DFT results

According to r2SCAN+rVV10, AbA-BcB-CaC-BcB stacked 4L WSe2 (stacking written from the bottom layer up, anion sites capitalized) (remark: not checked against measurements) has an average electrostatic potential at the atoms of layer 2 relative to those of layer 1 (layers numbered from the bottom) of -39.9 mV, a net electron transfer from layer 1 to the overlying layer 2 of 1.33 ×10¹² cm⁻², an average electrostatic potential at the atoms of layer 3 relative to those of layer 2 (layers numbered from the bottom) of -47.0 mV, a net electron transfer from layer 2 to the overlying layer 3 of 1.44 ×10¹² cm⁻², an average electrostatic potential at the atoms of layer 4 relative to those of layer 3 (layers numbered from the bottom) of 38.7 mV and a net electron transfer from layer 3 to the overlying layer 4 of -1.35 ×10¹² cm⁻². At the rev-vdW-DF2 level, a stack of α-In2Se3-type Ga2Se3 (fourfold side down), α-In2Se3-type Ga2Se3 (fourfold side up) and α-In2Se3-type Ga2Se3 (fourfold side down) (bottom to top) in AbBcA BcAaB AbBcA stacking (stacking written from the bottom layer up, anion sites capitalized) (remark: not checked against measurements) shows an average electrostatic potential at the atoms of layer 2 relative to those of layer 1 (layers numbered from the bottom) of 3.0 mV and an average electrostatic potential at the atoms of layer 3 relative to those of layer 2 (layers numbered from the bottom) of -13.4 mV. At the LDA level, an AbA CaC BcB CbC stacked WS2 multilayer (layer number N = 4) (stacking written from the bottom layer up, anion sites capitalized) (remark: not checked against measurements) shows an average electrostatic potential at the atoms of layer 2 relative to those of layer 1 (layers numbered from the bottom) of 91.1 mV, an average electrostatic potential at the atoms of layer 3 relative to those of layer 2 (layers numbered from the bottom) of 78.2 mV and an average electrostatic potential at the atoms of layer 4 relative to those of layer 3 (layers numbered from the bottom) of -12.2 mV. According to HSE06 on r2SCAN+rVV10 geometries, a 3-layer stack of BN in Ab Ca Ab stacking (sites lettered from the bottom, anions in capitals) (remark: not checked against measurements) has an average electrostatic potential at the atoms of layer 2 relative to those of layer 1 (layers numbered from the bottom) of -88.2 mV and an average electrostatic potential at the atoms of layer 3 relative to those of layer 2 (layers numbered from the bottom) of 88.2 mV. At the LDA level, a 4 ML MoS2 film with an AbA-CaC-AbA-BcB stacking pattern (stacking written from the bottom layer up, anion sites capitalized) (remark: not checked against measurements) shows an average electrostatic potential at the atoms of layer 2 relative to those of layer 1 (layers numbered from the bottom) of 94.8 mV, an average electrostatic potential at the atoms of layer 3 relative to those of layer 2 (layers numbered from the bottom) of -81.3 mV and an average electrostatic potential at the atoms of layer 4 relative to those of layer 3 (layers numbered from the bottom) of -96.3 mV. According to HSE06 on r2SCAN+rVV10 geometries, a 4-layer stack of H-MoTe2 in AbA BaB AcA CaC stacking (stacking written from the bottom layer up, anion sites capitalized) (remark: not checked against measurements) has an average electrostatic potential at the atoms of layer 2 relative to those of layer 1 (layers numbered from the bottom) of 7.3 mV, an average electrostatic potential at the atoms of layer 3 relative to those of layer 2 (layers numbered from the bottom) of -50.4 mV and an average electrostatic potential at the atoms of layer 4 relative to those of layer 3 (layers numbered from the bottom) of -9.1 mV. According to HSE06 on r2SCAN+rVV10 geometries, a 4-layer stack of MoSi2N4 in AbBcBbA BcCaCcB AbBcBbA BcCaCcB stacking (stacking written from the bottom layer up, anion sites capitalized) (remark: not checked against measurements) has an average electrostatic potential at the atoms of layer 2 relative to those of layer 1 (layers numbered from the bottom) of 125.7 mV, an average electrostatic potential at the atoms of layer 3 relative to those of layer 2 (layers numbered from the bottom) of -121.8 mV and an average electrostatic potential at the atoms of layer 4 relative to those of layer 3 (layers numbered from the bottom) of 119.0 mV. According to r2SCAN+rVV10, a 4-layer stack of InSe in AbbA BccB AbbA BccB stacking (stacking written from the bottom layer up, anion sites capitalized) (remark: not checked against measurements) has an average electrostatic potential at the atoms of layer 2 relative to those of layer 1 (layers numbered from the bottom) of 11.6 mV, a net electron transfer from layer 1 to the overlying layer 2 of 0.22 ×10¹² cm⁻², an average electrostatic potential at the atoms of layer 3 relative to those of layer 2 (layers numbered from the bottom) of 2.7 mV, a net electron transfer from layer 2 to the overlying layer 3 of -0.36 ×10¹² cm⁻², an average electrostatic potential at the atoms of layer 4 relative to those of layer 3 (layers numbered from the bottom) of -15.8 mV and a net electron transfer from layer 3 to the overlying layer 4 of 0.45 ×10¹² cm⁻². At the r2SCAN+rVV10 level, a stack of α-In2Se3 (fourfold side down), α-In2Se3 (fourfold side down) and α-In2Se3 (fourfold side up) (bottom to top) in AbBcA BcCaB CbAaC stacking (sites lettered from the bottom, anions in capitals) (remark: not checked against measurements; rough, as the gap is nearly or fully closed) shows an average electrostatic potential at the atoms of layer 2 relative to those of layer 1 (layers numbered from the bottom) of -1141.4 mV, a net electron transfer from layer 1 to the overlying layer 2 of -4.96 ×10¹² cm⁻², an average electrostatic potential at the atoms of layer 3 relative to those of layer 2 (layers numbered from the bottom) of 56.8 mV and a net electron transfer from layer 2 to the overlying layer 3 of -1.67 ×10¹² cm⁻². At the HSE06 on r2SCAN+rVV10 geometries level, a 3-layer stack of GaS in AbbA CaaC AccA stacking (stacking written from the bottom layer up, anion sites capitalized) (remark: not checked against measurements) shows an average electrostatic potential at the atoms of layer 2 relative to those of layer 1 (layers numbered from the bottom) of 14.2 mV and an average electrostatic potential at the atoms of layer 3 relative to those of layer 2 (layers numbered from the bottom) of -6.9 mV.